DFT results

Formula & System & Functional & Remark & lg(k_fwd/s⁻¹) at 200 °C & lg(k_fwd/s⁻¹) at 300 °C & lg(k_fwd/s⁻¹) at 400 °C & log10(k_rev/s⁻¹) at 300 °C, per site at unit coverages \\
\hline
reaction Ru(cyclo[C(CH2CH3)CCHCHCH])(dmpd)* → Ru(dmpd)* + cyclo[C(CH2CH3)CCHCHCH]* on Ru(10-15) & dmpd: 2,4-dimethylpentadienyl & harmonic transition-state theory on rev-vdW-DF2 & this method missed its lab check on barriers & 3.3 & 5.1 & 6.4 & 0.5 \\